r2SCAN+SOC run on Ag5Cu4 (R3) finished: density of states N(E) averaged over approximately EF ± 0.4 eV = 0.273 states/eV per atom